Simulation summary

Task: estimate the r²SCAN on HSE06 geometries result for a N-on-Si antisite (N_Si) in β-Si3N4 (q = +2, S = 1/2, approximate Cs symmetry).
Answer: net spin on all the N atoms 0.98 electrons and net spin on all the Si atoms 0.01 electrons